Compound  Case  Functional  Remark  Initial-state O 1s binding-energy shift (relative to its element's mean in the defect-free film) [eV]  Initial-state O 1s binding-energy shift (relative to the same atom without the defect) [eV]
amorphous gallium zinc oxide with an atomic Ga:Zn ratio of 5:1  O atom (bonded to 3 Ga; 2.64 Å from the defect) at an O vacancy (charge +2; the missing O was bonded to 3 Ga; nearest metals Ga at 1.8 Å, Ga at 1.9 Å, Ga at 2.6 Å, Ga at 3.2 Å and Ga at 3.3 Å)  r2SCAN meta-GGA  not checked against measurements; a learned potential made the glass; includes a lasting rearrangement of the glass; without the cell's charged background, about 0.2 eV higher per unit of positive charge; with the core hole its sign may differ  0.20  0.23
amorphous In-Ga-Zn-O (In:Ga:Zn = 3:1:2)  O atom (bonded to 1 Ga and 3 Zn; 2.94 Å from the defect) at an O vacancy with one H 3.6 Å away (charge -1; as H on metal; the missing O was bonded to 3 In and 1 Ga; the metals nearest to the vacant site are Zn at 1.5 Å, Ga at 1.6 Å, In at 2.5 Å, Zn at 2.8 Å and Zn at 3.5 Å)  r2SCAN meta-GGA  not checked against measurements; a learned potential made the glass; it may ionize in a larger cell; metals trap two of the electrons, and in HSE06 such forms are almost never as stable as charge +1; without the cell's charged background, about 0.2 eV higher per unit of positive charge; with the core hole its sign may differ  0.44  0.00